Computed values

- HO2⁻ oxidation of the Si-Si bond in Si(OH)3-Si(OH)3, a cluster model of silicon, in water, explicit solvation by 3 extra waters, 1 molar etchant, oxidation in more than one elementary step: r²SCAN-D4/SMD//B3LYP-D4 (remark: this method missed its lab check; the change with temperature is unreliable) log10 of the Eyring rate constant per bond (s⁻¹) at 80 °C and 1 M etchant 9.4
- alpha-gallium nitride, Mn–vacancy defect pair (MnGa–VN), N↑ − N↓ equivalent to 5 μB at q = 0 and 4 μB at q = -1: HISS mass-weighted atomic displacement between the relaxed 0 and -1 charge states 2.91 amu^½ Å, largest single-atom relaxation between charge states 0 and -1 0.22 angstrom
- fluorine-terminated bixbyite-type Y2O3(111) with a F surface density of 3.1 nm⁻², reaction Y(NMe2)2* + F* + HNMe2(g) → Y(NMe2)3* + HF(g) at a top Y atom (originally bonded to 3 O and 3 F), lateral cell area of 1.94 nm²: RPBE//r²SCAN+rVV10 (remark: not checked against measurements; a state may be metastable) reaction energy of the ligand uptake step 3.11 eV
- hydrogen interstitial (H_i) in a-In-Sn-Zn-O with In:Sn:Zn = 4:1:1, averaged over sites, EF = CBM, ½H2 reference: DFT-HSE06 (remark: a learned potential made the glass; not checked against measurements) E^f (q = +1) -1.18 eV, q = -1 formation energy (hydride-only data for q = -1) 1.57 eV
- amorphous ternary oxide containing indium and zinc in a mole ratio of 1 to 2, In atom (bonded to 5 O; to 6 O without the defect; 2.28 Å from the defect) at an O vacancy holding one H (charge -1; as H on metal; the missing O was bonded to 1 In and 3 Zn; nearest metals Zn at 1.9 Å, Zn at 2.1 Å, In at 2.3 Å, Zn at 2.4 Å and Zn at 2.8 Å): DFT-r2SCAN (remark: not checked against measurements; a learned potential made the glass; it may ionize in a larger cell; metals trap two of the electrons, and in HSE06 such forms are almost never as stable as charge +1; without the cell's charged background, about 0.2 eV higher per unit of positive charge; with the core hole its sign may differ) initial-state In 1s binding energy relative to the average for indium in the defect-free film -0.19 eV, defect-induced initial-state shift in the In 1s binding energy of the same atom 0.04 eV
- HCl-mediated Ti–O bond scission in the TiO2 model cluster Ti(OH)2F-OTi(OH)3 in water, 3 further explicit waters, etchant at 1 mol/L, its parts already together, a second alternative to the lowest path found, a path on which the metal first binds the new group: ωB97M-V/C-PCM//B3LYP-D4 (remark: this method missed its lab check; the metal has fewer neighbors than in many solids, so may react far more easily than its film; the metal may hold too few waters; ωB97M-V's barriers on metals are below measured ones; forms with a further bridge, which can be much lower, were left out) largest free energy barrier at 25 °C measured from the reactants or any preceding minimum 60.9 kJ/mol
- protolytic elimination of HF from SiF2(NH2)2 + NH3 to form SiF(NH2)3 in the gas phase: ωB97X-D3(BJ) activation entropy at 298 K and 1 bar relative to the separated reactants on the singlet surface -166.8 J/(mol K), zero-point vibrational energy contribution to the enthalpy of activation from separated reactants along the singlet path 2.6 kJ/mol
- wurtzite ZnO (P63mc), In on Zn's site next to interstitial H, net spin 1 μB at charge +1 and 0 μB at charge 0, in a metastable form at charge 0: DD-r²SCAN (remark: one charge is never the lowest (negative U); the pair isn't bound at some charges) mass-weighted atomic displacement between the relaxed +1 and 0 charge states 2.51 amu^½ Å, largest single-atom relaxation between charge states +1 and 0 0.29 angstrom
- gaseous Mg(OH)(acac), name: (acetylacetonato)(hydroxo)magnesium: G0W0@ωB97X-D3(BJ)//ωB97X-D3(BJ) binding energy of occupied level 1, counted from the highest, with levels of like energy grouped 9.1 eV
- fluorinated monoclinic ZrO2(-111), with 18.0 F per nm², reaction Zr(C2H5)* + 3 F* → Zr vacancy + ZrF3(C2H5)(g) at a top Zr atom (originally bonded to 6 F; already out on the surface, 6.4 Å from its lattice site), in a rebuilt form of the surface, 1.33 nm² cell: rev-vdW-DF2//r²SCAN+rVV10 (remark: not checked against measurements; includes a rearrangement of the surface; the surface has many rebuilt forms, and lower ones may exist; the surface is metastable, as it has a lower form) desorption energy (E_des) of the etch product 1.72 eV
- the gas-phase abstraction TiBr4 + GeH3 → TiBr3 + GeH3Br: r²SCAN-D4//ωB97X-D3(BJ) (remark: the same calculation in ωB97M-V missed its lab check on transition metals' reaction enthalpies) enthalpy of reaction at 298 K -10.0 kJ/mol
- tetragonal P42/nmc ZrO2 co-doped with V on 6.25% of cation sites and N on 3.12% of anion sites, fully relaxed, single Zr30V2O62N2 SQS: r²SCAN+rVV10 (remark: not checked against measurements) average high-frequency dielectric constant ε∞ 5.30